Computed values

compound & symmetry & functional & width of hyperbolic range [eV] & mean interband ε2 from 800 to 2500 nm \\
\hline
rhombohedral Ba3Pt7Sn2 & R-3m, rhombohedral & DFT (r2SCAN) & 0.00 & 39 \\
tetragonal SrAu2Ga2 & I4/mmm, tetragonal & DFT (r2SCAN) & 0.00 & 29 \\
monoclinic Mg2AgZnGa & P21/m, monoclinic & DFT (r2SCAN) & 0.00 & 58 \\
BaPdSb3 & Cmcm & r²SCAN+rVV10 & 0.69 & 33 \\